DFT results

1. Si0.5Ge0.5(100) with all dimers as OH–Si–Ge–H, alternating in orientation along the row, surface O atom (bonded to Si, and to Zr of the adsorbate; level with the adsorbate-free surface's top heavy atom) beside reacted Zr(NMe2)4 (turned into C8H25N4Zr (with H from the slab, on O)), adsorbate coverage of 0.82 per nm²: r²SCAN on r²SCAN+rVV10 geometries (remark: one random arrangement of the alloy; other products may be lower) ground-state partial charge on O from Bader analysis -1.50 e, Bader charge on O in the core-hole state, including the charge of the hole -0.89 e
2. Ge [Fd-3m], ordered As-for-Ge substitution (1 per 16 Ge sites), cell formula Ge15As, SG F-43m, charge 0, shear plane (111), shear direction [11-2], other σ_ij = 0: GGA-PBEsol shear stress (true) at 21% applied shear strain 3.62 GPa, shear stress (true) at 24.5% applied shear strain 3.88 GPa, shear stress (true) at 28% applied shear strain 3.96 GPa, shear stress (true) at 29.8% applied shear strain 3.86 GPa, shear stress (true) at 31.5% applied shear strain 3.78 GPa
3. bare β-Ga2O3(010), surface Ga atom (bonded to H and 3 O; 0.1 Å above the adsorbate-free surface's top heavy atom) beside reacted GeH4 (split into GeH3 (on O) and H (on Ga)), coverage 0.73 per nm²: r²SCAN ΔSCF on r²SCAN+rVV10 geometries (remark: its lab check passed, but had no case like this; the surface is metastable, as it has a lower form; its calibration, in a metal, may not carry over; other products may be lower) Ga 2p3/2 binding energy (referenced to the vacuum level of the adsorbate-free surface, calibrated to one measured line) 1123.06 eV
4. HfO2 on InGa3Zn2O8 (both amorphous), Hf atom (bonded to 6 O at 2.04 to 2.21 Å; 4.6 Å from the defect's centre; 0.1 Å into the amorphous InGa3Zn2O8 from the interface) at an O vacancy with added N (charge +5; 0.3 Å into the amorphous InGa3Zn2O8 from the interface) in a stack: r²SCAN ΔSCF on HSE06 geometries (remark: atoms' shifts narrowly missed their lab check; one small model of the interface; includes a wider rearrangement of the stack; atoms move off their sites; the frozen core made Hf's shifts 21% too large in test molecules) XPS binding-energy shift of Hf 4f from the same atom's defect-free value 1.07 eV
5. HfO2(-111) (monoclinic, clean surface), C atom (bonded to 3 H and C; one of 2 alike) of intact adsorbed iPrOH, adsorbate coverage of 0.76 per nm²: PBEsol ΔSCF on r²SCAN+rVV10 geometries (remark: not checked against measurements) core-level C 1s binding-energy shift relative to C bonded to 3 H and C in gaseous iPrOH, a mean over 2 such atoms -0.34 eV
6. cubic Sc2O3, F-Zr pair (F_{O}–Zr_{Sc}), 0 charge state, on the scandium site with 6 oxygen neighbors between 2.08 and 2.16 Å: r²SCAN Bader charge on a single O atom at 2.1 Å from the defect centre -1.40 e, Bader charge on a single O atom at 2.2 Å from the defect centre -1.40 e, Bader charge on a single O atom at 2.3 Å from the defect centre -1.38 e, Bader charge on a single O atom at 2.6 Å from the defect centre -1.39 e, mean QTAIM charge q(Sc) of 2 atoms 2.7 Å from the centre of the defect 2.08 e, Bader charge on a single Sc atom at 3.1 Å from the defect centre 2.07 e
7. aqueous cleavage of the B-O bond of BF2-OSi(OH)3 (a cluster model of borosilicate glass) by HO2⁻ (keeping its O-O bond), 3 additional explicit H₂O, etchant at 1 mol L⁻¹, associative reaction path: ωB97M-V/SMD//B3LYP-D4 (remark: this method missed its lab check) G(reactant complex) − G(separated reactants) at 25 °C -26.3 kJ/mol, ΔG for forming the first intermediate, an adduct, from the separate reactants at 25 °C -113.1 kJ/mol, Gibbs free energy of the second intermediate (adduct) relative to the separated reactants at 25 °C -45.4 kJ/mol, ΔG of the product complex vs. separated reactants (25 °C) -102.4 kJ/mol
8. Ga-Zn-O in the amorphous phase (Ga:Zn at. ratio 1:1), Ga atom (bonded to 4 O; 2.06 Å from the defect) at an O vacancy (charge 0; the missing O was bonded to 3 Ga; nearest metals Ga at 1.5 Å, Ga at 1.9 Å, Ga at 2.1 Å, Zn at 3.2 Å and Zn at 3.6 Å): r²SCAN (remark: not checked against measurements; a learned potential made the glass; includes a lasting rearrangement of the glass; with the core hole its sign may differ) Ga 1s binding energy shift in the initial-state approximation, relative to the Ga mean in the pristine film 0.26 eV, Ga 1s binding energy shift in the initial-state approximation, relative to the same atom without the defect -0.27 eV